First-principles data

- polar orthorhombic (Pca21) HfO2 with Ba on 6.25% of the cation sites and W on 6.25% of the cation sites, fully relaxed, single Hf28Ba2W2O64 SQS: LDA (remark: not checked against measurements) calculated band gap (counting any defect levels) 2.3 eV